Crystal	Symmetry	Theory	Result
Ru<sub>2</sub>Rh<sub>3</sub>	No. 12	r2SCAN meta-GGA	average Bader charge of Ru 0.16 e; average Bader charge of Rh -0.11 e
Ti2V2Ir	I4/mmm	r2SCAN meta-GGA	Re ε<sub>r</sub> at 633 nm wavelength 1.9; imaginary dielectric function ε<sub>2</sub>(633 nm) 27
FeRuRhGe	No. 216	r2SCAN meta-GGA	calculated band gap E<sub>g</sub> 0.00 eV
RbSrPS4	P21/m	r²SCAN+rVV10	effective hole mass parallel to b 0.49 mₑ; hole band mass in a direction inclined at 2° to [100] 6.5 mₑ; effective hole mass along a direction tilted 2° from the normal to the a–b plane 44 mₑ
Al<sub>2</sub>VO(BO<sub>3</sub>)<sub>2</sub>	No. 155	r²SCAN+U	modulus of elasticity in shear 46.6 GPa; tensile modulus 124 GPa; transverse contraction ratio 0.33; density 2.74 g cm⁻³; bulk modulus of elasticity 119 GPa; A<sub>U</sub> 2.3
YPdGa	No. 189	r2SCAN meta-GGA	R at λ = 450 nm 48 %; R at λ = 550 nm 45 %; R at λ = 633 nm 50 %; R at λ = 650 nm 51 %
C<sub>10</sub>H<sub>16</sub>Br<sub>2</sub>N<sub>2</sub>Ni	No. 2	r²SCAN+rVV10	average Bader charge of N -1.22 e; average Bader charge of H 0.07 e; average Bader charge of Ni 1.04 e; average Bader charge of C 0.16 e; average Bader charge of Br -0.62 e
Ca5Sb3Br	P63/mcm	r²SCAN+rVV10	number of electrons in occupied 5s states per Sb atom 1.8; centroid of the occupied Sb 5s PDOS (E<sub>VBM</sub> = 0) -9.47 eV; number of electrons in occupied 5p states per Sb atom 4.9; centroid of the occupied Sb 5p PDOS (E<sub>VBM</sub> = 0) -2.55 eV; number of electrons in occupied 4p states per Br atom 5.7; centroid of the occupied Br 4p PDOS (E<sub>VBM</sub> = 0) -6.19 eV
ScTi<sub>4</sub>In<sub>5</sub>	No. 123	r2SCAN meta-GGA	net magnetic moment μ 0.00 Bohr magnetons per atom
La4YMg2	R-3m	r2SCAN meta-GGA	ε″ (interband, 3 eV) 7.9; ε″ (interband, 5 eV) 3.8
Yb<sub>2</sub>WO<sub>6</sub>	No. 13	r2SCAN meta-GGA	hull distance 0.0 meV atom⁻¹; energy of cohesion 6.30 eV per atom; density 9.64 g cm⁻³; spin-orbit-corrected formation energy per atom -3.091 eV per atom
Rb<sub>3</sub>K(CO<sub>3</sub>)<sub>2</sub>	No. 164	r2SCAN meta-GGA	energy separation ΔE to the next valence band 0.03 eV
Ba2Pt6BP	R-3m	r2SCAN meta-GGA	Drude plasma frequency 2.00 eV; Fermi-surface rms average of v<sub>F</sub> 2.81 ×10⁵ m/s; interconnect figure of merit ρλ 40.0 ×10⁻¹⁶ Ω m²; minimum unscreened plasma frequency 1.32 eV; largest principal plasma frequency 2.27 eV; electrical resistivity times electron mean free path (ρ·λ) for transport along the best axis 32.1 ×10⁻¹⁶ Ω m²
ZrSiP<sub>2</sub>	No. 6	r2SCAN meta-GGA	modulus of elasticity in shear 87.4 GPa; tensile modulus 211 GPa; transverse contraction ratio 0.21; density 4.43 g cm⁻³; bulk modulus of elasticity 118 GPa; A<sub>U</sub> 0.19
ordered Hf<sub>0.5</sub>Zr<sub>0.5</sub>Ir	No. 63	r2SCAN meta-GGA	bulk modulus K 208 GPa
K3Na2LiTeO6	Cc	HSE06 hybrid DFT	calculated lowest direct bandgap 4.18 eV; calculated band gap with SOC 4.16 eV; calculated min. direct gap (incl. SOC) 4.18 eV
Ag<sub>3</sub>Mn<sub>2</sub>Br<sub>8</sub>	No. 12	HSE06 hybrid DFT	highest Mn on-site moment magnitude within atom-centered spheres 4.39 μB; highest Ag on-site moment magnitude within atom-centered spheres 0.26 μB
RuPd3Pt4	I4/mmm	r2SCAN meta-GGA	orbital-resolved DOS at E<sub>F</sub> for Ru 4d (eV⁻¹ per Ru atom) 1.27; orbital-resolved DOS at E<sub>F</sub> for Pd 4d (eV⁻¹ per Pd atom) 1.35; orbital-resolved DOS at E<sub>F</sub> for Pt 5d (eV⁻¹ per Pt atom) 1.20
KCuVCl<sub>6</sub>	No. 5	r²SCAN+U+rVV10	300 K effective density of valence-band states N<sub>V</sub> 4.6e+20 per cm³; ΔE to next VB (same spin) 0.03 eV; energy offset to the valence-band maximum of the other spin channel 0.41 eV
Sr<sub>2</sub>CuZn<sub>7</sub>	No. 115	r2SCAN meta-GGA	size of the Cu NMR quadrupolar coupling C<sub>Q</sub> 17.5 MHz; highest nuclear quadrupole resonance frequency of copper 8.77 MHz
SnBa2SbS5	Cmc21	r²SCAN+rVV10	closest Sb–S contact distance 2.44 Å; closest Sn–S contact distance 2.45 Å; closest Ba–S contact distance 3.12 Å
K<sub>3</sub>NaRe<sub>2</sub>O<sub>9</sub>	No. 194	r²SCAN shifted to the HSE06 gap	n<sub>∞</sub> 1.95; high-frequency relative permittivity 3.80; refractive index at 589 nm 2.01; long-wavelength birefringence 0.054; optical birefringence at 589 nm 0.061; V<sub>d</sub> 21
La2Zn3Si	Fmmm	r2SCAN meta-GGA	modulus of elasticity in shear 39.4 GPa; tensile modulus 99.0 GPa; transverse contraction ratio 0.26; density 6.11 g cm⁻³; bulk modulus of elasticity 65.9 GPa; A<sub>U</sub> 0.78
UTl2Br6	P-1	r²SCAN+rVV10	m<sub>e</sub>* at 16° from the (100) plane normal 7.7 mₑ; electron effective mass in a direction tilted 15 degrees from the perpendicular to the ab plane 8.2 mₑ; conduction-band effective mass at 16° to the b direction 17 mₑ
LuB4	P4/mbm	r2SCAN meta-GGA	orbital-resolved DOS at E<sub>F</sub> for Lu 5d (eV⁻¹ per Lu atom) 0.20; orbital-resolved DOS at E<sub>F</sub> for Lu 4f (eV⁻¹ per Lu atom) 0.003; orbital-resolved DOS at E<sub>F</sub> for B 2p (eV⁻¹ per B atom) 0.051
Y<sub>2</sub>Ni<sub>9</sub>Al	No. 65	r2SCAN meta-GGA	E<sub>form</sub> -0.39 eV per atom
BiB3S6	P1	r2SCAN meta-GGA	stiffness matrix element C<sub>24</sub> -8.5 GPa; stiffness matrix element C<sub>25</sub> 2.5 GPa; stiffness matrix element C<sub>26</sub> 3.3 GPa; stiffness matrix element C<sub>34</sub> 4.8 GPa; stiffness matrix element C<sub>35</sub> 0.7 GPa; stiffness matrix element C<sub>36</sub> 2.7 GPa
Y8C3O	R-3m	r²SCAN+rVV10	modulus of elasticity in shear 41.0 GPa; tensile modulus 104 GPa; transverse contraction ratio 0.27; density 4.80 g cm⁻³; bulk modulus of elasticity 73.8 GPa; A<sub>U</sub> 1.5
hafnium oxysulfide	No. 129	r2SCAN meta-GGA	average QTAIM atomic volume of Hf 10.6 Å³; average QTAIM atomic volume of O 10.0 Å³; average QTAIM atomic volume of S 19.9 Å³
VMoCr2	Fm-3m	r2SCAN meta-GGA	Drude plasma frequency 5.63 eV; Fermi-surface rms average of v<sub>F</sub> 6.13 ×10⁵ m/s; interconnect figure of merit ρλ 9.93 ×10⁻¹⁶ Ω m²; current spin polarisation P -46 %
RbScAs<sub>2</sub>O<sub>7</sub>	No. 14	r2SCAN meta-GGA	size of the Sc NMR quadrupolar coupling C<sub>Q</sub> 6.27 MHz; highest nuclear quadrupole resonance frequency of scandium 1.34 MHz
Li3TeS3Br	R3m	r2SCAN meta-GGA	r2SCAN gap without SOC 2.50 eV